Computed values

B2 NiAl (Pm-3m), at 1.5 GPa
functional: DFT (LDA)
density of states within about 0.2 eV of the Fermi level: 0.393 states/eV per atom
mean Fermi velocity: 7.270 10⁵ m/s

ordered SnSSe0.5Te0.5 (P3m1, no. 156), +2% isotropic strain within the (0001) plane
functional: PBE+D3(BJ)
density of states within about 0.2 eV of the Fermi level: 0.226 states/eV per atom
energy relative to the unstrained cell: 6.065 meV/atom
mean in-plane stress, positive in tension: 1.942 GPa

Li3Al2 (R-3m), +3% biaxial strain in the (0001) plane, other dimensions held
functional: DFT-PBE
density of states within about 0.2 eV of the Fermi level: 0.208 states/eV per atom
energy relative to the unstrained cell: 11.49 meV/atom
mean in-plane stress, positive in tension: 3.491 GPa

MoTi3NbN5 (molybdenum titanium niobium nitride) (I4mm, no. 107), constrained to the HfTi3NbN5 lattice
functional: DFT-r2SCAN
density of states within about 0.2 eV of the Fermi level: 0.499 states/eV per atom

diniobium carbide (Nb2C) (P-3m1, no. 164)
functional: DFT-PBE
density of states within about 0.2 eV of the Fermi level: 0.459 states/eV per atom
mean Fermi velocity: 2.867 10⁵ m/s

MnFeAlSb (manganese iron aluminum antimonide) (P2_1, no. 4)
functional: DFT-PBEsol
density of states within about 0.2 eV of the Fermi level: 0.827 states/eV per atom
spin polarisation near the Fermi level: -44.77 %
largest spin moment on one atom: 2.612 μB

PtSeTe (P3m1, no. 156), at p = 0.5 GPa
functional: PBE+D3(BJ)
density of states within about 0.2 eV of the Fermi level: 0.338 states/eV per atom
mean Fermi velocity: 5.246 10⁵ m/s

TaPbSe2 (tantalum lead selenide) (P-6m2, no. 187)
functional: PBE+SOC
density of states within about 0.2 eV of the Fermi level: 0.431 states/eV per atom
mean Fermi velocity: 4.698 10⁵ m/s

BaPd2Sb2 (barium palladium antimonide) (P4/mmm, no. 123)
functional: vdW-DF-C09
density of states within about 0.2 eV of the Fermi level: 0.394 states/eV per atom

vanadium diselenide (VSe2), two-dimensional crystal
functional: PW91
density of states within about 0.2 eV of the Fermi level: 0.623 states/eV per atom
spin polarisation near the Fermi level: -15.17 %
largest spin moment on one atom: 0.389 μB

Mn2GaP3 (P-6m2), at 9 GPa
functional: DFT (LDA)
density of states within about 0.2 eV of the Fermi level: 0.756 states/eV per atom
spin polarisation near the Fermi level: -24.62 %
largest spin moment on one atom: 0.303 μB

Cu3AsSe4 (I-42m, no. 121), uniaxial [001] strain of +1.5%, laterally clamped
functional: DFT-r2SCAN
density of states within about 0.2 eV of the Fermi level: 0.303 states/eV per atom

Ti4CN (I-4m2, no. 119), uniaxial [100] strain of +2%, laterally clamped
functional: DFT (LDA)
density of states within about 0.2 eV of the Fermi level: 0.539 states/eV per atom
energy relative to the unstrained cell: 6.439 meV/atom
uniaxial stress, positive in tension: 7.907 GPa

FePdPtNi (Pmmm), on the lattice of FeCoPtNi
functional: revPBE
density of states within about 0.2 eV of the Fermi level: 0.837 states/eV per atom
mean Fermi velocity: 3.298 10⁵ m/s
spin polarisation near the Fermi level: -55.73 %
largest spin moment on one atom: 3.065 μB

ScB3N4 (P-6m2, no. 187)
functional: DFT (LDA)
density of states within about 0.2 eV of the Fermi level: 0.169 states/eV per atom

Hg3Sb (mercury antimonide) (Pmm2, no. 25), constrained to the Ag3Sb lattice
functional: DFT-PBE
density of states within about 0.2 eV of the Fermi level: 0.404 states/eV per atom

Cu2CdSnO4 (copper cadmium tin oxide) (P-3m1, no. 164), at p = 4 GPa
functional: DFT-r2SCAN
density of states within about 0.2 eV of the Fermi level: 0.311 states/eV per atom
spin polarisation near the Fermi level: -67.18 %
largest spin moment on one atom: 0.195 μB

hexagonal close-packed lithium, uniaxial [11-20] strain of +2%, laterally clamped
functional: optB88-vdW
density of states within about 0.2 eV of the Fermi level: 0.489 states/eV per atom
mean Fermi velocity: 7.646 10⁵ m/s
energy relative to the unstrained cell: 0.622 meV/atom
uniaxial stress, positive in tension: 0.400 GPa

ordered Ta0.5Nb0.5Ni3 (Pmm2, no. 25), -1.5% isotropic strain within the (100) plane
functional: DFT-PBE
density of states within about 0.2 eV of the Fermi level: 0.630 states/eV per atom
energy relative to the unstrained cell: 7.454 meV/atom
mean in-plane stress, positive in tension: -6.474 GPa

ZrRuSi2 (zirconium ruthenium silicide) (P4/mmm, no. 123)
functional: DFT (LDA)
density of states within about 0.2 eV of the Fermi level: 0.546 states/eV per atom
mean Fermi velocity: 5.007 10⁵ m/s

cubic vanadium nitride
functional: DFT-PBE
density of states within about 0.2 eV of the Fermi level: 0.861 states/eV per atom
mean Fermi velocity: 4.369 10⁵ m/s

TaWCN (Pmm2, no. 25), uniaxial [001] strain of +3%, laterally clamped
functional: DFT-PBE
density of states within about 0.2 eV of the Fermi level: 0.100 states/eV per atom
energy relative to the unstrained cell: 18.53 meV/atom
uniaxial stress, positive in tension: 17.89 GPa

Hf5C2N3 (R-3m, no. 166), -4.5% isotropic strain within the (0001) plane
functional: DFT-r2SCAN
density of states within about 0.2 eV of the Fermi level: 0.222 states/eV per atom

Rh-Co compound RhCo (P3m1, no. 156), +1.2% isotropic strain within the (0001) plane
functional: DFT-PBE
density of states within about 0.2 eV of the Fermi level: 1.308 states/eV per atom
mean Fermi velocity: 2.913 10⁵ m/s
spin polarisation near the Fermi level: -10.10 %
largest spin moment on one atom: 1.712 μB